First-principles data

Ag$_{2}$GeIn$_{2}$Se$_{6}$(11$\bar{1}$) surface [Cc] was studied in DFT (r2SCAN), where its surface energy equals 0.30 J/m².
AgAuSe [Cmcm] was studied in r2SCANh, where its calculated band gap equals 1.24 eV.
Within r2SCAN+rVV10, InNbRh$_{2}$(211) surface [Fm$\bar{3}$m] is found to have a surface energy of 1.94 J/m².
Within DFT (r2SCAN), Sc4C2As [Cmcm] is found to have a shear modulus of 82 GPa and a Young's modulus of 200 GPa.
Within an optimally tuned hybrid (PBE-based, with a spin-orbit correction), Ca$_{2}$Cd$_{2}$P$_{3}$ [C2/m] is found to have a calculated excess of the least direct gap over the band gap, by the optimally tuned hybrid of 0.12 eV.
Within DFT (r2SCAN), NSc$_{6}$Zr$_{2}$(20$\bar{2}$1) surface [P$\bar{3}$m1] is found to have a work function of 3.49 eV.
cubic BaSnO3 [Pm-3m] was studied in the study of doping limits (r2SCAN, against HSE06's band edges), where its n-type doping limit below the conduction-band bottom equals -1.70 eV and its p-type doping limit above the valence-band top equals 0.80 eV.
Within DFT (r2SCAN), CuLiP [C2/m] is found to have a formation energy of -0.40 eV per atom.